Within CCSD(T)//ωB97X-D3(BJ), the gas-phase dissociation NF2Br → NF2 + Br (remark: not checked against measurements) is found to have a bond dissociation energy at 0 K of 1.01 eV.

the reaction SiFCl(g) → SiCl(g) + F(g) was studied in ωB97M-V//ωB97X-D3(BJ) (remark: not checked against measurements), where its bond dissociation energy at 0 K equals 6.41 eV.

Within CCSD(T)//ωB97X-D3(BJ), H atom loss from gaseous AlHCl₂ to form AlCl₂ (remark: not checked against measurements) is found to have a bond dissociation energy at 0 K of 3.59 eV.

the gas-phase dissociation SeMe(iPr) → SeMe + iPr was studied in PBE0-D3(BJ)//ωB97X-D3(BJ) (remark: not checked against measurements), where its bond dissociation energy at 0 K equals 2.42 eV.

the gas-phase dissociation PH2(NEtMe) → PH(NEtMe) + H was studied in B2GP-PLYP-D3(BJ)//ωB97X-D3(BJ) (remark: not checked against measurements), where its bond dissociation energy at 0 K equals 3.03 eV.

Within ωB97M-V//ωB97X-D3(BJ), the gas-phase dissociation SnMe3Et → SnMe2Et + CH3 (remark: not checked against measurements) is found to have a bond dissociation energy at 0 K of 2.99 eV.

the reaction PbO$_2$(g) → PbO(g) + O(g) was studied in B2GP-PLYP-D3(BJ)//ωB97X-D3(BJ) (remark: not checked against measurements), where its bond dissociation energy at 0 K equals 1.55 eV.

the gas-phase dissociation HfH(iPr)3 → Hf(iPr)3 + H was studied in ωB97M-V//ωB97X-D3(BJ) (remark: not checked against measurements), where its bond dissociation energy at 0 K equals 3.66 eV.

Within ωB97M-V//ωB97X-D3(BJ), the gas-phase dissociation ZrCl(NH2) → Zr(NH2) + Cl (remark: not checked against measurements; a ground state's spin is unsure) is found to have a bond dissociation energy at 0 K of 5.13 eV.

Within CCSD(T)//ωB97X-D3(BJ), the reaction ReO$_2$H(g) → Re(O)H(g) + O(g) (remark: not checked against measurements; a ground state's spin is unsure) is found to have a bond dissociation energy at 0 K of 6.77 eV.

Within ωB97M-V//ωB97X-D3(BJ), the gas-phase dissociation In(CH2SiMe3)Cl2 → InCl2 + CH2SiMe3 (remark: not checked against measurements) is found to have a bond dissociation energy at 0 K of 2.80 eV.

Within ωB97M-V//ωB97X-D3(BJ), the gas-phase dissociation AlMeCl → AlCl + CH3 (remark: not checked against measurements) is found to have a bond dissociation energy at 0 K of 1.32 eV.

the gas-phase dissociation SiCl3(NHtBu) → SiCl2(NHtBu) + Cl was studied in PBE0-D3(BJ)//ωB97X-D3(BJ) (remark: not checked against measurements), where its bond dissociation energy at 0 K equals 4.63 eV.

Within ωB97M-V//ωB97X-D3(BJ), the gas-phase dissociation Ti(CF3)Cl3 → TiCl3 + CF3 (remark: not checked against measurements) is found to have a bond dissociation energy at 0 K of 1.89 eV.

Within ωB97M-V//ωB97X-D3(BJ), the gas-phase dissociation TeF5 → TeF4 + F (remark: not checked against measurements) is found to have a bond dissociation energy at 0 K of 1.67 eV.

the gas-phase dissociation SiHFClBr → SiHFBr + Cl was studied in r2SCAN-D4//ωB97X-D3(BJ) (remark: not checked against measurements), where its bond dissociation energy at 0 K equals 4.71 eV.

Within r2SCAN-D4//ωB97X-D3(BJ), the gas-phase dissociation RuMe → Ru + CH3 (remark: not checked against measurements; an atom's spin-orbit lowering may be too small) is found to have a bond dissociation energy at 0 K of 2.23 eV.

the reaction AlHF(g) → AlF(g) + H(g) was studied in r2SCAN-D4//ωB97X-D3(BJ) (remark: not checked against measurements), where its bond dissociation energy at 0 K equals 1.64 eV.

Within r2SCAN-D4//ωB97X-D3(BJ), the gas-phase dissociation SnH3(OiPr) → SnH2(OiPr) + H (remark: not checked against measurements) is found to have a bond dissociation energy at 0 K of 2.97 eV.

the gas-phase dissociation MgI → Mg + I was studied in B2GP-PLYP-D3(BJ)//ωB97X-D3(BJ) (remark: not checked against measurements), where its bond dissociation energy at 0 K equals 1.98 eV.

the gas-phase dissociation AlMe2Ph → AlMe2 + Ph was studied in ωB97M-V//ωB97X-D3(BJ) (remark: not checked against measurements), where its bond dissociation energy at 0 K equals 4.13 eV.

the gas-phase dissociation SiEtCl3 → SiEtCl2 + Cl was studied in B2GP-PLYP-D3(BJ)//ωB97X-D3(BJ) (remark: not checked against measurements), where its bond dissociation energy at 0 K equals 4.73 eV.

Within B2GP-PLYP-D3(BJ)//ωB97X-D3(BJ), the loss of OH from SnCl(OH)$_3$ to give SnCl(OH)$_2$ in the gas phase (remark: not checked against measurements) is found to have a bond dissociation energy at 0 K of 3.67 eV.

Within CCSD(T)//ωB97X-D3(BJ), the gas-phase dissociation InMe2(SH) → InMe2 + SH (remark: not checked against measurements) is found to have a bond dissociation energy at 0 K of 3.42 eV.

Within r2SCAN-D4//ωB97X-D3(BJ), the gas-phase dissociation Sn(O)H → SnH + O (remark: not checked against measurements) is found to have a bond dissociation energy at 0 K of 3.84 eV.

the reaction SiH$_2$F$_2$(g) → SiH$_2$F(g) + F(g) was studied in CCSD(T)//ωB97X-D3(BJ) (remark: not checked against measurements), where its bond dissociation energy at 0 K equals 6.86 eV.

the gas-phase dissociation SiH2(OSiMe3) → SiH2 + OSiMe3 was studied in r2SCAN-D4//ωB97X-D3(BJ) (remark: not checked against measurements), where its bond dissociation energy at 0 K equals 4.64 eV.

Within PBE0-D3(BJ)//ωB97X-D3(BJ), the gas-phase dissociation IrH(PF3) → Ir(PF3) + H (remark: not checked against measurements; includes a large, rough spin-orbit shift) is found to have a bond dissociation energy at 0 K of 2.69 eV.

Within r2SCAN-D4//ωB97X-D3(BJ), the gas-phase dissociation IrCp(NMe3) → IrCp + NMe3 (remark: not checked against measurements) is found to have a bond dissociation energy at 0 K of 1.81 eV.

Within CCSD(T)//ωB97X-D3(BJ), the gas-phase dissociation ZnMeEt → ZnMe + C2H5 (remark: not checked against measurements) is found to have a bond dissociation energy at 0 K of 3.01 eV.

H atom loss from gaseous MnH(CO)₃ to form Mn(CO)₃ was studied in CCSD(T)//ωB97X-D3(BJ) (remark: not checked against measurements; some of this molecule's thresholds have a large triples correction; a ground state's spin is unsure; spin-contaminated), where its bond dissociation energy at 0 K equals 2.59 eV.

Within ωB97M-V//ωB97X-D3(BJ), the gas-phase dissociation PCl2(OSiMe3) → PCl2 + OSiMe3 (remark: not checked against measurements) is found to have a bond dissociation energy at 0 K of 4.46 eV.